First-principles data

Within DFT (PBEsol), the (112̄0) face of ZrFeSb (space group P6₃mc, #186) (thickness t = 10.8 Å) (remark: doubtful) is found to have a work function of 4.12 eV.

Within r2SCAN meta-GGA, a (110) slab of HfPd₂In (thickness ≈ 10 Å, Al substituted for the outermost In) is found to have a work function of 4.26 eV.

The (101) face of Co₄PdAl₅ (space group P4/mmm, #123) (thickness t = 11.0 Å) was studied in BEEF-vdW, where its work function equals 4.35 eV.

The (110) surface of La2Sb (space group Pnma) (8.1 Å film) was studied in r2SCAN meta-GGA, where its work function equals 2.86 eV.

The (100) surface of CaZnAl (space group Imm2) (9.0 Å film) was studied in BLYP, where its work function equals 2.67 eV.

Within r2SCAN meta-GGA, the (100) surface of NpIr2Si2 (space group P4/nmm) (4.1 Å film) (remark: not the ground state) is found to have a work function of 3.55 eV.

Within HSE06 hybrid DFT, the (110) face of Zr₃TaSi₂ (space group Fmm2, #42) (thickness t = 6.8 Å) is found to have a work function of 3.34 eV.

A (0001) slab of HfPd₃ (thickness ≈ 12 Å, Ag substituted for the outermost Pd) was studied in HSE06 hybrid DFT, where its work function equals 4.81 eV.